PET-OMAD-S (machine-learned potential) gives the (010) facet of TiMo$_2$S$_4$ (titanium molybdenum sulfide) (C2/m) (6.3 Å thick) a γ$_{surf}$ of 1.10 J m-2.
GGA-PBE predicts that trigonal CsInI2 (10-10) (P-3m1) (9.0-Å-thick slab) has an IP of 5.19 eV.
HSEsol gives Mg$_2$ZnO$_3$ (magnesium zinc oxide) (P$\bar{3}$m1) a calculated widest DOS gap near the Fermi level E$_F$ of 3.883 eV and a calculated ε(lowest unoccupied) − ε(highest occupied) of 3.883 eV.
GGA-PBEsol gives the (100) facet of SrCu$_2$S$_2$ (strontium copper sulfide) (I4/mmm) (11.2 Å thick) a γ$_{surf}$ of 0.91 J m-2.
DFT-LDA predicts that a (11$\bar{2}$0)-oriented CuPt-type GaAs$_{0.5}$Sb$_{0.5}$ surface (6.4 Å thick) has an IP of 4.94 eV.
HSE03 predicts that Ti$_3$GeO$_8$ (Pm) has a calculated widest DOS gap near the Fermi level E$_F$ of 4.214 eV and a calculated ε(lowest unoccupied) − ε(highest occupied) of 4.214 eV.
GGA-PBEsol predicts that Mn$_\text{Zn}$ in ordered Cd$_{0.5}$Zn$_{0.5}$Te (R3m) (x_Mn = 25%) has a calculated widest DOS gap near the Fermi level E$_F$ of 0.740 eV and a calculated ε(lowest unoccupied) − ε(highest occupied) of 0.740 eV.
DFT-LDA gives a free-standing 2D crystal of Hf$_2$VS$_4$Se$_2$ (Cm) (2L) a DOS near E$_F$ (about ±0.2 eV) of 0.489 states/eV per atom, a spin polarization near E$_F$ of 84.35 % and a maximum site-projected spin moment of 1.123 μ_B.
GGA-PBEsol gives a (010)-oriented ordered Hf$_{0.5}$Zr$_{0.5}$H$_2$ surface (C2/m) (5.3 Å thick) a DOS near E$_F$ (about ±0.2 eV) of 0.327 states/eV per atom.
GGA-PBEsol gives SrAs (strontium arsenide) (P$\bar{6}$2m) a DOS near E$_F$ (about ±0.4 eV) of 0.103 states/eV per atom.
GGA-PBEsol predicts that the (010) facet of calcium magnesium silicide (CaMgSi) (Pnma) (8.8 Å thick) has a mean distance to the closest neighbouring atom of 2.762 Å, a slab thickness d between the centres of the outermost atoms of 6.753 Å and a shortest nearest-neighbor distance of 2.620 Å.
r2SCAN meta-GGA predicts that Al$_\text{Si}$ in HfVSi (hafnium vanadium silicide) (P4/nmm) (substituted fraction x = 1/8) has a DOS near E$_F$ (about ±0.4 eV) of 0.490 states/eV per atom.
rev-vdW-DF2 gives a free-standing 2D crystal of CdFeCl$_4$ (cadmium iron chloride) (C2/m) (2L) a work function φ of 5.73 eV.
GGA-PBE gives the (11$\bar{2}$0) facet of In$_2$GaAlP$_4$ (indium gallium aluminum phosphide) (P3m1) (6.1 Å thick) a CBM depth below vacuum of 4.39 eV.
PBE+D3(BJ) gives a free-standing 2D crystal of ZnSnBr$_6$ (zinc tin bromide) (R3) (3L) (remark: doubtful) an IP of 7.07 eV.
PBE+D3(BJ) predicts that a free-standing 2D crystal of MoSTe (P3m1) (3L) has a cleavage energy of 0.76 J m-2.